At the RPBE//rev-vdW-DF2 level, the reaction chd* → cyclo[CH2CHCHCHCHCH]* + H* on Ru(0001) precovered with 4.9 C2H5 per nm² (1.02 nm² cell, chd: 1,3-cyclohexadiene) (remark: the layer has a lower arrangement that the search missed; the layer rearranges into a higher form than its reference, and a lower one may exist; the search may have missed a lower arrangement of the layer; the reactant is unbound in this method, so this means little) shows a forward activation barrier from the adsorbed reactant of 0.35 eV.
At the rev-vdW-DF2 level, the surface reaction CpH_ads → Cp_ads + H_ads on Ni2Al3(10-11) with Al termination (remark: this method missed its lab check) shows a forward activation barrier from the adsorbed reactant of 0.77 eV and an apparent activation barrier, referenced to the gas-phase reactant of -1.22 eV.
At the rev-vdW-DF2 level, the reaction Ir(CH2CHCHCH2)(Cp)* → Ir(CH2CHCHCH)(Cp)* + H* on Ir(100) (remark: this method missed its lab check) shows a forward activation barrier from the adsorbed reactant of 1.39 eV and an apparent activation barrier, referenced to the gas-phase reactant of -0.11 eV.
At the r2SCAN+rVV10//rev-vdW-DF2 level, the reaction NiCp(NO)* → Ni(Cp)* + NO* on Ni-terminated δ-Ni2Si(100) (axes b < a < c) precovered with 7.6 H per nm² (1.05 nm² cell) (remark: the same calculation in rev-vdW-DF2 missed its lab check on clean surfaces' barriers; the layer rearranges into a higher form than its reference, and a lower one may exist) shows a forward activation barrier from the adsorbed reactant of 0.57 eV, an apparent activation barrier, referenced to the gas-phase reactant of -2.12 eV and a transition-state energy relative to that on the clean surface, both referenced to the gas phase of 0.48 eV.
At the RPBE//rev-vdW-DF2 level, the reaction Rh(acac)(cod)* → Rh(cyclo[CCH2CH2CHCHCH2CH2CH])(acac)* + H* on Rh(211) precovered with 5.6 Al per nm² (1.78 nm² cell, acac: acetylacetonate, cod: 1,5-cyclooctadiene) (remark: it may split as it lands) shows a forward activation barrier from the adsorbed reactant of 0.52 eV.
At the r2SCAN+rVV10//rev-vdW-DF2 level, Al(C2H5)I2(ads) → AlI2(ads) + C2H5(ads) on Al-terminated ZrAl3-type ZrAl3(110) (remark: the same calculation in rev-vdW-DF2 missed its lab check; the saddle has no imaginary mode on a rigid slab) shows a forward activation barrier from the adsorbed reactant of 0.25 eV and an apparent activation barrier, referenced to the gas-phase reactant of -2.03 eV.
According to RPBE//rev-vdW-DF2, the reaction Ti(CH2)(CH3)Cp2* → Ti(CH3)Cp2* + CH2* on Si/Ti-terminated C54-TiSi2(131) (axes a < b < c) (remark: an adsorbate's ring lies on the surface, and has nearly left its metal; a lower path, on which other bonds change too, may exist) has a forward activation barrier from the adsorbed reactant of 1.09 eV.
At the optB88-vdW//rev-vdW-DF2 level, the reaction SiH2I2* → SiHI2* + H* on Si-terminated tetragonal MoSi2(112) precovered with 3.6 (Cp) per nm² (1.65 nm² cell) (remark: the same calculation in rev-vdW-DF2 missed its lab check on clean surfaces' barriers; the layer rearranges into a higher form than its reference, and a lower one may exist; the search may have missed a lower arrangement of the layer; the barrier may be too low, as DFT didn't follow the whole path) shows a forward activation barrier from the adsorbed reactant of 1.31 eV, a reverse barrier height, E_b,rev, from products at infinite separation on the surface of 1.11 eV and an apparent activation barrier, referenced to the gas-phase reactant of 0.75 eV.
At the RPBE//rev-vdW-DF2 level, the reaction Ru(tmm)(CO)3* → Ru(tmm)(CO)2* + CO* on Al-terminated RuAl(100) precovered with 1.9 tmm per nm² (1.61 nm² cell, tmm: trimethylenemethane) (remark: the reactant is unbound in this method, so this means little) shows a forward activation barrier from the adsorbed reactant of 0.26 eV.
According to RPBE//rev-vdW-DF2, loss of one Cl atom from adsorbed SiCl2 to the surface, forming SiCl* and Cl*, on Si-terminated Mo5Si3(110) has a forward activation barrier from the adsorbed reactant of 0.88 eV and an apparent activation barrier, referenced to the gas-phase reactant of -0.94 eV.
At the RPBE//rev-vdW-DF2 level, the reaction Sc(cyclo[CCHCHCHCH])(Me-amd)(Cp)* → Sc(Me-amd)(Cp)* + cyclo[CCHCHCHCH]* on Sc/Si-terminated ScSi(010) (axes c < a < b) (Me-amd: N,N'-dimethylacetamidinate) (remark: an adsorbate's ring lies on the surface, and has nearly left its metal; the saddle is mainly another motion than the bond's breaking) shows a forward activation barrier from the adsorbed reactant of 0.16 eV.
According to r2SCAN+rVV10//rev-vdW-DF2, the reaction SiH3N(C(CH3)(NCH(CH3)2))(CH(CH3)2)* → iPr-amd* + SiH3* on Ni/Si-terminated NiSi(010) (axes b < a < c) (iPr-amd: N,N'-diisopropylacetamidinate) (remark: the same calculation in rev-vdW-DF2 missed its lab check; a lower, chelated state may have been missed; the surface itself rearranges; the barrier may be too low, as DFT didn't follow the whole path) has a forward activation barrier from the adsorbed reactant of 1.05 eV.
According to RPBE//rev-vdW-DF2, the reaction MoO2(acac)2* → MoO2(CH3C(O)CHC(CH2)O)(acac)* + H* on Mo(111) (acac: acetylacetonate) has a forward activation barrier from the adsorbed reactant of 0.34 eV and an apparent activation barrier, referenced to the gas-phase reactant of -3.11 eV.
According to RPBE//rev-vdW-DF2, the reaction Al(CH3CH(CH2)CH3)(iPr-amd)* → Al(CH3CH(CH2)CH3)* + iPr-amd* on Al/Cu-terminated η2-CuAl(001) (axes b < c < a) (iPr-amd: N,N'-diisopropylacetamidinate) has a forward activation barrier from the adsorbed reactant of 0.60 eV.
According to RPBE//rev-vdW-DF2, the reaction AlH3(N(CH3)3)* → AlH3* + N(CH3)3* on Al-terminated θ-CuAl2(001) precovered with 0.5 iPr-amd per nm² (1.83 nm² cell, iPr-amd: N,N'-diisopropylacetamidinate) (remark: only an estimate, as no saddle converged) has a forward activation barrier from the adsorbed reactant of 0.78 eV and an apparent activation barrier, referenced to the gas-phase reactant of -0.08 eV.
At the rev-vdW-DF2 level, the reaction CH3NCH* → CH3N* + CH* on Co/Si-terminated CoSi2(110) (remark: this method missed its lab check) shows a forward activation barrier from the adsorbed reactant of 1.00 eV.
At the optB88-vdW//rev-vdW-DF2 level, the elementary step SiH2Cl2* → SiHCl2* + H* on NbSi2(10-12) (Si termination) with CH3O pre-adsorbed at 7.8 per nm² (1.53 nm² cell) (remark: the same calculation in rev-vdW-DF2 missed its lab check on clean surfaces' barriers; the surface itself rearranges; an adsorbed state may be short-lived; it may split as it lands; the saddle has no imaginary mode on a rigid slab; the layer rearranges into a higher form than its reference, and a lower one may exist) shows a forward activation barrier from the adsorbed reactant of 1.57 eV.
At the optB88-vdW//rev-vdW-DF2 level, SiFCH3* → SiCH3* + F* on Pt(111) (remark: the same calculation in rev-vdW-DF2 missed its lab check; the top lies below the separated reactants or products) shows a forward activation barrier from the adsorbed reactant of 1.48 eV.
At the RPBE//rev-vdW-DF2 level, the reaction Ni(dmap)2* → Ni(dmap)* + dmap* on Al/Ni-terminated NiAl(110) precovered with 1.2 dmap per nm² (1.64 nm² cell, dmap: 1-dimethylamino-2-propoxide) (remark: the layer has a lower arrangement that the search missed; the search may have missed a lower arrangement of the layer; DFT didn't follow the whole path; the reactant is unbound in this method, so this means little) shows a forward activation barrier from the adsorbed reactant of 0.04 eV.
At the RPBE//rev-vdW-DF2 level, the SiH2I2* → SiH2I* + I* step on CsCl-type RuSi(110) with Ru/Si termination and a CO precoverage of 6.2 nm⁻² (0.97 nm² cell) (remark: it may split as it lands; the saddle has no imaginary mode on a rigid slab; the reactant is unbound in this method, so this means little) shows a forward activation barrier from the adsorbed reactant of 1.31 eV.